| formula | symmetry | theory | result |
|---|---|---|---|
| Hf3RhIrCuAl3 | P-6, hexagonal | r²SCAN | n(Hf 5d) per atom summed over filled states 3.0; band center ε_5d − E_F of occupied Hf states -2.91 eV; n(Rh 4d) per atom summed over filled states 8.3; band center ε_4d − E_F of occupied Rh states -3.15 eV; n(Ir 5d) per atom summed over filled states 7.9; band center ε_5d − E_F of occupied Ir states -3.47 eV |
| ScPdZn | P-62m, hexagonal | r²SCAN | n(Sc 3d) per atom summed over filled states 1.9; band center ε_3d − E_F of occupied Sc states -2.14 eV; n(Pd 4d) per atom summed over filled states 9.4; band center ε_4d − E_F of occupied Pd states -3.65 eV; n(Zn 3d) per atom summed over filled states 10; band center ε_3d − E_F of occupied Zn states -7.32 eV |
| C15H17N3OS | P-1, triclinic | r2SCAN+rVV10 | n(C 2p) per atom summed over filled states 2.8; DOS-weighted average of E − E_VBM over occupied C 2p states -5.79 eV; n(H 1s) per atom summed over filled states 0.7; DOS-weighted average of E − E_VBM over occupied H 1s states -6.12 eV; n(O 2p) per atom summed over filled states 4.2; DOS-weighted average of E − E_VBM over occupied O 2p states -5.43 eV |
| La5Cu5O13 | P4/m, tetragonal | r²SCAN | n(O 2p) per atom summed over filled states 4.9; band center ε_2p − E_F of occupied O states -3.62 eV |
| NaFe(SeO4)2 | C2/m, monoclinic | r2SCAN+U | n(Fe 3d) per atom summed over filled states 5.6; DOS-weighted average of E − E_VBM over occupied Fe 3d states -5.80 eV; n(Se 4p) per atom summed over filled states 1.4; DOS-weighted average of E − E_VBM over occupied Se 4p states -5.47 eV; n(O 2p) per atom summed over filled states 4.9; DOS-weighted average of E − E_VBM over occupied O 2p states -2.43 eV |
| KLi2RhF6 | C2/c, monoclinic | r²SCAN | n(K 3p) per atom summed over filled states 6.0; DOS-weighted average of E − E_VBM over occupied K 3p states -12.21 eV; n(Rh 4d) per atom summed over filled states 7.1; DOS-weighted average of E − E_VBM over occupied Rh 4d states -1.75 eV; n(F 2p) per atom summed over filled states 5.7; DOS-weighted average of E − E_VBM over occupied F 2p states -4.15 eV |
| Sc2AuAl2 | P4/mbm, tetragonal | r²SCAN | n(Sc 3d) per atom summed over filled states 1.8; band center ε_3d − E_F of occupied Sc states -1.32 eV; n(Au 5d) per atom summed over filled states 9.5; band center ε_5d − E_F of occupied Au states -5.22 eV; n(Al 3p) per atom summed over filled states 2.6; band center ε_3p − E_F of occupied Al states -2.55 eV |
| ScIrZn2 | Pmmn, orthorhombic | r²SCAN | n(Sc 3d) per atom summed over filled states 2.2; band center ε_3d − E_F of occupied Sc states -2.47 eV; n(Ir 5d) per atom summed over filled states 8.4; band center ε_5d − E_F of occupied Ir states -2.63 eV; n(Zn 3d) per atom summed over filled states 9.9; band center ε_3d − E_F of occupied Zn states -7.47 eV |
| Ra2LuBiO6 | Fm-3m, cubic | r²SCAN | n(Lu 5d) per atom summed over filled states 1.4; DOS-weighted average of E − E_VBM over occupied Lu 5d states -2.35 eV; n(Lu 4f) per atom summed over filled states 14; DOS-weighted average of E − E_VBM over occupied Lu 4f states -1.60 eV; n(Bi 6s) per atom summed over filled states 1.0; DOS-weighted average of E − E_VBM over occupied Bi 6s states -8.41 eV |
| Mo2Fe6P3 | Pmmn | r²SCAN | n(Mo 4d) per atom summed over filled states 5.5; band center ε_4d − E_F of occupied Mo states -3.04 eV; n(Fe 3d) per atom summed over filled states 6.8; band center ε_3d − E_F of occupied Fe states -2.83 eV; n(P 3p) per atom summed over filled states 3.7; band center ε_3p − E_F of occupied P states -5.85 eV |
| Pd6BiSb | Pmma, orthorhombic | r²SCAN | n(Sb 5s) per atom summed over filled states 1.6; band center ε_5s − E_F of occupied Sb states -10.16 eV; n(Sb 5p) per atom summed over filled states 3.2; band center ε_5p − E_F of occupied Sb states -4.55 eV |
| La2MnN3 | P1, triclinic | r²SCAN | n(La 5d) per atom summed over filled states 1.5; band center ε_5d − E_F of occupied La states -3.11 eV; n(La 4f) per atom summed over filled states 0.2; band center ε_4f − E_F of occupied La states -2.25 eV; n(Mn 3d) per atom summed over filled states 5.2; band center ε_3d − E_F of occupied Mn states -3.35 eV |